Computed values

We ran r2SCAN+rVV10 on a substrate-free Hf0.5Zr0.5O2 film with a thickness of 8 cation layers, cut parallel to the (011) plane of the polar Pca21 crystal (polarization along the c axis, alternating Hf/Zr layers, coverage of 4 H2O per 37 Å² on each surface) (remark: not checked against measurements; includes the effect of the field from its faces' net charge) and found that its surface excess energy per unit area relative to the parent crystal and gaseous H2O at 0 K, averaged over both sides is -0.307 J m⁻² and its energy above the monoclinic bulk (space group P21/c), with H2O referenced to the free molecule at 0 K is -51.1 meV per cation.
When a free-standing (001) slab of monoclinic (P21/c) HfO2 with 2 cation layers (in-plane lattice constants optimized, areas taken before relaxation, unpassivated) is calculated with one-shot HSE06 on r2SCAN+rVV10 orbitals and geometries (remark: not checked against measurements; the film left that phase as it relaxed, and what it became depends on the search), the slab energy in excess of the bulk crystal divided by the total area of both surfaces is 0.753 J m⁻² and the total energy relative to the bulk m-phase (P21/c) is 619.5 meV per cation.